- Sc5As2S (Pnma), (111) surface: r2SCAN meta-GGA surface energy per unit area 1.22 J m-2
- tetragonal Al2BeC2(101) surface (P-4m2): r2SCAN meta-GGA (remark: may be polar) surface energy per unit area 2.16 J m-2
- TbNiP (P63/mmc), (11-24) surface, no spin: r2SCAN meta-GGA surface energy per unit area 1.56 J m-2
- orthorhombic Zn3Pt5(110) surface (Cmmm): r2SCAN meta-GGA surface energy per unit area 1.74 J m-2
- tetragonal CoN(210) surface (P42/mnm): r2SCAN meta-GGA surface energy per unit area 1.42 J m-2
- triclinic N4H16KMgZn6In2F21(-112) surface (P1): r2SCAN meta-GGA surface energy per unit area 0.43 J m-2
- monoclinic GaKSe2(110) surface (C2/c): r²SCAN+rVV10 surface energy per unit area 0.42 J m-2
- orthorhombic CoYGeO5(201) surface (Pbam), spin-unpolarized: r2SCAN meta-GGA surface energy per unit area 1.58 J m-2
- orthorhombic InHg2KS4(011) surface (I222): r2SCAN meta-GGA surface energy per unit area 0.21 J m-2
- monoclinic TiCoNaO4(001) surface (P21/m), spin-unpolarized: r2SCAN meta-GGA surface energy per unit area 1.10 J m-2
- rhombohedral TaBiCa2O6(10-14) surface (R3): r2SCAN meta-GGA surface energy per unit area 0.97 J m-2
- rhombohedral Ba2PI(0001) surface (R-3m): r²SCAN+rVV10 surface energy per unit area 0.44 J m-2
- tetragonal ZnPt2Ti(112) surface (I4/mmm): r2SCAN meta-GGA surface energy per unit area 1.68 J m-2
- tetragonal AgLaSb2(102) surface (P4/nmm): r²SCAN+rVV10 surface energy per unit area 0.91 J m-2
- wurtsalt ZrZnN2(01-11) surface: r2SCAN meta-GGA surface energy per unit area 1.40 J m-2
- orthorhombic Cr3BO6(010) surface (Pnma): r2SCAN meta-GGA surface energy per unit area 1.82 J m-2
- orthorhombic Co2O3(211) surface (Pbcn), spin-unpolarized: r²SCAN+U surface energy per unit area 2.51 J m-2
- orthorhombic Mo3C2(001) surface (Cmcm): r2SCAN meta-GGA (remark: perhaps lowered by a distortion) surface energy per unit area 2.35 J m-2
- MgPdIn (F-43m), (110) surface: DFT (PBEsol) surface energy per unit area 0.94 J m-2
- β-AlLi5O4(101) surface: r2SCAN meta-GGA surface energy per unit area 0.85 J m-2
- orthorhombic CuNi5Nb2(001) surface (Pmm2), spin-unpolarized: r2SCAN meta-GGA surface energy per unit area 2.25 J m-2
- monoclinic Sn2GeO6(20-1) surface (P21/c): r²SCAN+rVV10 surface energy per unit area 1.73 J m-2
- tetragonal HfSe(110) surface (I41md): r²SCAN+rVV10 surface energy per unit area 1.71 J m-2
- monoclinic MgSr2TeO6(100) surface (C2/m): r2SCAN meta-GGA surface energy per unit area 1.44 J m-2